DFT results

r2SCAN+rVV10 run on SiO2 in a low-density amorphous state, reaction Si-O + NH3 → Si-NH2 + H-O of one molecule with one Si-O bond, at one 1.63 Å bond picked as typical, with the attacked Si bonded to 4 O, and the leaving O to 2 Si at an angle of 127° to the bond (remark: barely checked against measurements; the glass is a bond-switching model; other bonds change too; probably about 0.2 eV too low, to judge by coupled cluster on molecules; includes the molecule's move from another atom, where it may react more easily) finished: Ea (from the molecule's lowest state next to the bond) = 2.46 eV
r2SCAN run on amorphous oxide of In and Ga in the atomic ratio 1:1, Ga atom (bonded to 5 O; to 4 O without the defect; 3.61 Å from the defect) at interstitial H (charge -1; as H on metal; nearest metals Ga at 1.5 Å, Ga at 1.7 Å, Ga at 2.9 Å, In at 3.0 Å and In at 3.3 Å) (remark: not checked against measurements; a learned potential made the glass; usually not the lowest form at this charge; without the cell's charged background, about 0.2 eV higher per unit of positive charge; with the core hole its sign may differ) finished: initial-state Ga 1s binding energy relative to the average for gallium in the defect-free film = -0.04 eV, initial-state Ga 1s core-level binding energy shift relative to the same atom in the defect-free structure = 0.09 eV
RPBE run on fcc Au, S(Au) (remark: the same calculation in PBEsol missed its lab check) finished: lowest eigenvalue of the elastic dipole tensor (positive for lattice expansion) = 2.4 eV, intermediate principal elastic dipole component (sign convention: positive = expansive) = 2.5 eV, highest principal component of the elastic dipole tensor, P_max (positive for expansion of the host) = 2.5 eV
rev-vdW-DF2 run on amorphous InGaZnO4 with 6.9 OH per nm², band of the Ga-O stretch of OH bonded to Ga (mixed with the bend of OH bonded to two Zn; the lower in wavenumber of 2 such; 2 modes per cell) at the reacting site before the step O-H* + AlMe3 → O-AlMe2* + CH4, 1.2 nm² cell (remark: not checked against measurements; one small patch, and a learned potential made the glass) finished: integrated IR absorption intensity per cell, polarised along the surface normal = 12 km/mol
HSE06 at r2SCAN's lattice run on corundum (Al2O3), nearest-neighbor C(O)–N(O) pair, charge +2, C1 symmetry finished: bond length r(C–N) in the defect centre = 1.410 angstrom
rev-vdW-DF2//r2SCAN+rVV10 run on hydroxylated m-HfO2(001) with 7.6 bridging OH per nm², reaction O-H* + (O)2GaMe* → (O)3Ga* + CH4 (later ligand exchange; following O-H* + GaMe3 → O-GaMe2* + CH4 and then O-H* + O-GaMe2* → (O)2GaMe* + CH4; the grafted Ga is bonded to three O of the surface), 1.06 nm² cell (remark: not checked against measurements) finished: ΔE_rxn to the separated products at the best site found = 1.13 eV
r2SCAN+rVV10 run on a-Si3N4 with 4.3 NH2/nm² and 4.3 NH/nm², etch step (*N)2(*NH)Si(NH2) + HF(g) + NH3(g) → (*N)2SiF(NH2)···*NH2 + NH3(g) (HF adding across the Si-N back bond (to *NH), with NH3 as the proton's relay), at the Si that starts bonded to N at 1.71, N at 1.71, N at 1.81 and N at 1.85 Å, 1.16 nm² cell (remark: a proton is already shared or passed in the adsorbed state; one patch of a glass that a learned potential made; one site of one small amorphous model; the surface is metastable, as it has a lower form) finished: vibrational zero-point term in the energy of co-adsorption of both unreacted molecules = 0.20 eV
RPBE on rescaled rev-vdW-DF2 geometries run on subsurface interstitial S under the Si-terminated Mo3Si(110) surface, 1.5 S atoms/nm², most stable site 2.15 to 4.3 Å deep (remark: the same calculation in rev-vdW-DF2 missed its lab check on pure metals; metastable, as a structure with a displaced host atom lies over 1 eV lower) finished: absorption energy (S referenced to gas-phase H2S − H2, negative = exothermic) = 4.72 eV, ΔE vs. S(ads) = 6.10 eV